Task: estimate the r2SCAN result for a Ge dopant on a Si site (Ge(Si)) in wurtzite-stannite Ag₂ZnSiS₄ (1 in every 4 substituted).
Answer: energy of substitution 1.04 eV